DFT results

Ti5Pd in Cmmm, +2% uniaxial strain along [100]
functional: PBEsol
density of states within about 0.2 eV of the Fermi level: 1.384 states/eV per atom
energy relative to the unstrained cell: 0.781 meV/atom
uniaxial stress, positive in tension: 0.612 GPa

CuAl2 in Immm
functional: r2SCAN
density of states within about 0.2 eV of the Fermi level: 0.326 states/eV per atom
mean Fermi velocity: 11.13 10⁵ m/s